Q: What does r2SCAN give for Y₅Pd₂Sb in I4/mcm, #140?
A: The bulk modulus is 70 GPa.

Task: estimate the r2SCAN result for TiTaSi₂P₂ in P4mm, #99.
Answer: bulk modulus 163 GPa

Q: What does r2SCAN give for LaCdPO in R3̄m, #166?
A: The bulk modulus is 85 GPa.

Task: estimate the r2SCAN result for Ca₂Ti₃O₈ in C2/m, #12.
Answer: bulk modulus 141 GPa